Computed values

Within r²SCAN+rVV10, a top Ga atom (originally bonded to 6 F) carrying 1 acac (the surface has 1 F fewer) on GaF3(01-12) (6-fold coordinated site) (2.01 nm² supercell) is found to have a Bader net atomic charge (NAC) of Ga of 2.22 e, a total Bader charge of the ligands of -0.57 e, an outward displacement Δz of the gallium atom of -0.04 Å, a d_min(Ga–surface) of 1.88 Å and a remaining surface coordination of the Ga atom, ligands excluded of 5.
A Ga substitutional on Bi (GaBi) in tellurobismuthite (Bi2Te3) was studied in r²SCAN+rVV10, where its net atomic charge of Ga from Bader analysis, defect charge state 0 equals 0.67 e and its net atomic charge of Ga from Bader analysis, defect charge state -2 equals 0.38 e.